Within DFT-r2SCAN, the (11-20) surface plane of ordered Sn0.5Ge0.5 in R-3m, no. 166 (slab thickness 6.5 Å, H-passivated) is found to have an electron affinity (EA) of 3.7 eV.

Within DFT-r2SCAN, the (010) surface of TiGeO4 in Cmmm (9.8 Å film) is found to have an electron affinity (EA) of 6.6 eV.

An isolated sheet of 3R-WS2 (2 ML) was studied in rev-vdW-DF2 (remark: doubtful), where its electron affinity (EA) equals 4.1 eV.

Within HSE06+D3(BJ), an isolated sheet of CdI2 in R3m, no. 160 (2 ML) is found to have an electron affinity (EA) of 3.6 eV.

A sheet of Al8Te4Se3S was studied in DFT-PBEsol (remark: doubtful), where its electron affinity (EA) equals 3.8 eV.

The (100) surface plane of ordered InP0.8As0.2 in Imm2, no. 44 (6.4-Å-thick slab) was studied in RPBE, where its electron affinity (EA) equals 4.2 eV.

Within rev-vdW-DF2, a sheet of Sb2Se3 in Pnma (3 layers) is found to have an electron affinity (EA) of 4.6 eV. Experiment gives Sb2Se3 (Pnma) an electron affinity of 4.15 eV.

Within DFT-PBEsol, the (11-20) surface plane of ordered Ge0.25Si0.75 in R3m, no. 160 (slab thickness 7.8 Å, H-passivated) is found to have an electron affinity (EA) of 3.6 eV.

The (11-20) surface plane of Cd2ZnS3 in P3m1, no. 156 (4.1-Å-thick slab) was studied in DFT-PBEsol, where its electron affinity (EA) equals 3.8 eV.

Within HSE06@PBE, the (110) surface plane of zinc-blende GaN in F-43m, no. 216 (11.1-Å-thick slab) is found to have an electron affinity (EA) of 3.8 eV. As measured, GaN (wurtzite, P63mc) has an electron affinity of 4.1 eV (298 K).

The (11-20) surface of Cs2TiPCl in P-6m2 (4.3 Å film) was studied in DFT-HSE06 (remark: doubtful: this k-mesh is coarse for a metal), where its electron affinity (EA) equals 1.8 eV.

Within revPBE+D3(BJ), an isolated sheet of BiSbTe3 is found to have an electron affinity (EA) of 4.2 eV.